{"formula": "adsorbed TaCl5 on hydroxylated anatase-TiO2(001), 4.7 terminal OH/nm²", "case": "molecularly adsorbed at 0.78 per nm²", "xc": "r2SCAN+rVV10", "remark": "the real surface's reconstruction is left out", "shortest bond from adsorbate Ta to surface O [Å]": 2.14, "shortest hydrogen bond (O-H···Cl, from the surface's H to the acceptor) [Å]": 2.39, "largest change in Ta-Cl bond length on adsorption [Å]": 0.108}
{"formula": "TaCl5 adsorbed on amorphous Al2O3 with 7.2 OH per nm²", "case": "coverage 0.90 per nm², intact", "xc": "r2SCAN+rVV10", "remark": "one small patch, and a learned potential made the glass; the surface is metastable, as it has a lower form; a bond of the surface opens", "shortest bond from adsorbate Ta to surface O [Å]": 1.84, "shortest hydrogen bond (O-H···Cl, from the surface's H to the acceptor) [Å]": 1.96, "largest change in Ta-Cl bond length on adsorption [Å]": 0.221}
{"formula": "TaCl5 on Si0.5Ge0.5(100) with Si–OH and Ge–H on every dimer, arranged on alternate sides of the row", "case": "molecularly adsorbed at 0.82 per nm²", "xc": "r2SCAN+rVV10", "remark": "one random arrangement of the alloy", "shortest bond from adsorbate Ta to surface O [Å]": 2.19, "shortest hydrogen bond (O-H···Cl, from the surface's H to the acceptor) [Å]": 2.35, "largest change in Ta-Cl bond length on adsorption [Å]": 0.085}